Task: estimate the r2SCAN+rVV10 result for monoclinic iron niobium telluride FeNbTe$_3$ (P2$_1$/m).
Answer: mean Bader basin volume (Fe) 13.7 Å³, mean Bader basin volume (Nb) 15.2 Å³ and mean Bader basin volume (Te) 35.0 Å³

Q: What does DFT (r2SCAN) give for Sc2HfIr3Ge3 (Amm2)?
A: The bulk modulus is 188 GPa.

Q: What does r2SCAN+rVV10 give for Cs3Pb2I2Cl5 (I4/mmm)?
A: The energy of formation is -1.74 eV per atom.

Task: estimate the DFT (r2SCAN) result for tetragonal Y-Ag-Ga compound YAgGa$_3$ (I-4m2).
Answer: states at the Fermi level per eV per atom of its element (Y 4d) 0.41, states at the Fermi level per eV per atom of its element (Ag 4d) 0.044, states at the Fermi level per eV per atom of its element (Ga 4s) 0.013 and states at the Fermi level per eV per atom of its element (Ga 4p) 0.14

Q: What does r2SCAN+rVV10 give for Tl2TeCl6 (Fm-3m)?
A: The electrons per atom (filled shells, Tl 6s) is 2.0, the band centre from the valence band top (filled shells, Tl 6s) is -3.62 eV, the electrons per atom (filled shells, Tl 6p) is 0.7, the electrons per atom (filled shells, Te 5s) is 2.0, the band centre from the valence band top (filled shells, Te 5s) is -10.50 eV and the electrons per atom (filled shells, Te 5p) is 2.6.

Q: What does DFT (r2SCAN) give for monoclinic barium vanadium nitride BaVN$_3$ (P2$_1$/m)?
A: The states at the Fermi level per eV per atom of its element (Ba 5d) is 0.010, the states at the Fermi level per eV per atom of its element (V 3d) is 0.16 and the states at the Fermi level per eV per atom of its element (N 2p) is 0.014.

Task: estimate the r2SCAN+rVV10 result for Na2HPO3·5H2O (Pmn21).
Answer: elastic constant (C11) 55.3 GPa, elastic constant (C12) 26.1 GPa, elastic constant (C13) 18.7 GPa, elastic constant (C22) 63.9 GPa, elastic constant (C23) 27.8 GPa and elastic constant (C33) 42.0 GPa

Q: What does DFT (r2SCAN) give for cubic Sc-Hf-Pd compound ScHfPd$_2$ (Fm-3m)?
A: The nearest neighbours (Hf–Pd) is 2.86 Å and the nearest neighbours (Sc–Pd) is 2.86 Å.

Q: What does DFT (r2SCAN) give for tetragonal Ba$_2$Br$_2$FH (P-4m2)?
A: The r2SCAN gap without the coupling is 4.28 eV.

Task: estimate the DFT (r2SCAN) result for triclinic AsBrCsF$_3$ (P-1).
Answer: energy of formation -2.23 eV per atom

Q: What does r2SCAN+rVV10 give for trigonal potassium erbium tin bromide KErSnBr$_6$ (P312)?
A: The distance to the next valence band is 1.03 eV.

Task: estimate the r2SCAN+U result for orthorhombic lithium cobalt fluoride LiCo$_5$F$_{12}$ (Cmmm).
Answer: net moment 0.22 μB per atom

Task: estimate the r2SCAN+rVV10 result for triclinic C$_9$H$_9$Cl$_2$NO (P-1).
Answer: elastic constant (C24) -1.8 GPa, elastic constant (C25) 1.1 GPa, elastic constant (C26) 2.0 GPa, elastic constant (C34) -2.6 GPa, elastic constant (C35) 4.6 GPa and elastic constant (C36) 2.0 GPa

Task: estimate the r2SCAN+rVV10 result for tetragonal ClPo$_2$Tl$_5$ (I4/mcm).
Answer: states at Fermi level with spin-orbit coupling 0.014 per eV per atom

Task: estimate the DFT (r2SCAN) result for tetragonal Rh-Pt-Zn compound RhPt$_3$Zn$_4$ (P4/mmm).
Answer: volume 13.8 Å³ per atom

Task: estimate the DFT (r2SCAN) result for orthorhombic scandium rhodium boride Sc$_2$RhB$_6$ (Pbam).
Answer: states at the Fermi level per eV per atom of its element (Sc 3d) 0.60, states at the Fermi level per eV per atom of its element (Rh 4d) 0.66 and states at the Fermi level per eV per atom of its element (B 2p) 0.13

Task: estimate the DFT (r2SCAN) result for tetragonal FNa$_5$O$_{16}$Si$_4$Y$_4$ (I-4).
Answer: mean Bader basin volume (Na) 8.5 Å³, mean Bader basin volume (Y) 11.9 Å³, mean Bader basin volume (Si) 2.7 Å³, mean Bader basin volume (O) 15.5 Å³ and mean Bader basin volume (F) 11.9 Å³

Q: What does DFT (r2SCAN) give for tetragonal hafnium zirconium niobium germanide HfZrNb$_2$Ge$_2$ (I4mm)?
A: The states at the Fermi level per eV per atom of its element (Hf 5d) is 0.46, the states at the Fermi level per eV per atom of its element (Zr 4d) is 0.53, the states at the Fermi level per eV per atom of its element (Nb 4d) is 0.59, the states at the Fermi level per eV per atom of its element (Ge 4s) is 0.006 and the states at the Fermi level per eV per atom of its element (Ge 4p) is 0.12.

Task: estimate the DFT (r2SCAN) result for tetragonal lutetium vanadium oxide LuVO$_4$ (P4/nbm).
Answer: hole mass (in the ab plane) 3.2 m_e and hole mass (along c) 6.4 m_e

Task: estimate the hybrid DFT (HSE06) result for monoclinic PbCu$_2$(AsO$_4$)(OH)$_3$·2H$_2$O (P2$_1$/c).
Answer: calculated band gap 4.06 eV

Task: estimate the r2SCAN+U+rVV10 result for trigonal Cl$_7$TeV$_3$ (P3m1).
Answer: nearest neighbours (V–Cl) 2.39 Å and nearest neighbours (V–Te) 2.69 Å

Q: What does DFT (r2SCAN) give for Zn2In2Ga3 (C2/m)?
A: The states at the Fermi level is 0.34 per eV per atom.

Q: What does r2SCAN shifted to the HSE06 gap give for Sr3Cu2O4Cl2 (I4/mmm)?
A: The refractive index at 589 nm (across c) is 2.45 and the refractive index at 589 nm (along c) is 1.87.

Task: estimate the DFT (r2SCAN) result for orthorhombic FO$_4$PSn (Pnma).
Answer: hole mass (along b) 1.9 m_e, hole mass (along c) 17 m_e and hole mass (along a) 25 m_e